Y3ZnN (Cmcm), (100) surface, 7.0 Å film | BEEF-vdW | electron work function 2.81 eV